Simulation summary

When EuCs3Sb2O6 (P-3m1, #164) is calculated with r2SCAN, the 5s orbital population per Sb atom (occupied states) is 1.3, the antimony 5s band centre (filled states only, valence band top at zero) is -6.53 eV, the 5p orbital population per Sb atom (occupied states) is 1.8, the antimony 5p band centre (filled states only, valence band top at zero) is -2.99 eV, the 2p orbital population per O atom (occupied states) is 5.0 and the oxygen 2p band centre (filled states only, valence band top at zero) is -2.00 eV.
We ran r2SCAN on FeTiScSi2 (C2/m, #12) and found that its 3d orbital population per Sc atom (occupied states) is 2.0, its occupied Sc 3d band center relative to the Fermi level is -2.22 eV, its 3d orbital population per Ti atom (occupied states) is 2.9, its occupied Ti 3d band center relative to the Fermi level is -1.47 eV, its 3d orbital population per Fe atom (occupied states) is 7.0 and its occupied Fe 3d band center relative to the Fermi level is -2.00 eV.
When N2H10P2O6 (Pccn, #56) is calculated with r²SCAN+rVV10, the 2p orbital population per N atom (occupied states) is 4.2, the nitrogen 2p band centre (filled states only, valence band top at zero) is -7.02 eV, the 1s orbital population per H atom (occupied states) is 0.4, the hydrogen 1s band centre (filled states only, valence band top at zero) is -7.23 eV, the 3p orbital population per P atom (occupied states) is 1.5 and the phosphorus 3p band centre (filled states only, valence band top at zero) is -5.27 eV.
When Sn2Sr6ON (Fm-3m, #225) is calculated with r²SCAN+rVV10, the 5s orbital population per Sn atom (occupied states) is 1.7, the occupied Sn 5s band center relative to the Fermi level is -6.15 eV, the 5p orbital population per Sn atom (occupied states) is 4.2, the occupied Sn 5p band center relative to the Fermi level is -0.65 eV, the 2p orbital population per O atom (occupied states) is 5.4 and the occupied O 2p band center relative to the Fermi level is -3.20 eV.
When GaLa4Ge3 (Pmm2, #25) is calculated with r2SCAN, the 4p orbital population per Ga atom (occupied states) is 2.1, the occupied Ga 4p band center relative to the Fermi level is -1.80 eV, the 4s orbital population per Ge atom (occupied states) is 1.3, the occupied Ge 4s band center relative to the Fermi level is -8.38 eV, the 4p orbital population per Ge atom (occupied states) is 2.8 and the occupied Ge 4p band center relative to the Fermi level is -2.34 eV.
We ran r2SCAN on ZnFe2C (R3m, #160) and found that its 3d orbital population per Fe atom (occupied states) is 6.7, its occupied Fe 3d band center relative to the Fermi level is -2.82 eV, its 3d orbital population per Zn atom (occupied states) is 10, its occupied Zn 3d band center relative to the Fermi level is -7.49 eV, its 2p orbital population per C atom (occupied states) is 3.4 and its occupied C 2p band center relative to the Fermi level is -6.01 eV.
When ULa3Tl3S8 (R-3m, #166) is calculated with r²SCAN+rVV10, the 6s orbital population per Tl atom (occupied states) is 1.9, the thallium 6s band centre (filled states only, valence band top at zero) is -4.66 eV, the 6p orbital population per Tl atom (occupied states) is 0.9, the 5d orbital population per La atom (occupied states) is 1.7, the 4f orbital population per La atom (occupied states) is 0.2 and the lanthanum 4f band centre (filled states only, valence band top at zero) is -2.08 eV.
We ran r²SCAN+rVV10 on ZrSc3K3Te8 (R-3m, #166) and found that its 3p orbital population per K atom (occupied states) is 6.0, its potassium 3p band centre (filled states only, valence band top at zero) is -14.37 eV, its 3d orbital population per Sc atom (occupied states) is 1.7, its 4d orbital population per Zr atom (occupied states) is 2.7, its 5s orbital population per Te atom (occupied states) is 1.8 and its tellurium 5s band centre (filled states only, valence band top at zero) is -10.70 eV.